First-principles data

Calculations on the (11-20) trigonal CdNiO$_2$ surface in P3m1 (thickness t = 9.8 Å) with DFT (LDA) yield a density of states within about 0.2 eV of the Fermi energy of 0.626 states/eV per atom, a spin polarization P close to the Fermi level of -59.00 % and a highest spin moment of any atom of 1.375 Bohr magnetons.
With DFT-PBE, we obtain for the (11-20) hexagonal FePd surface in P-6m2 (thickness t = 6.8 Å) a workfunction of 4.39 eV.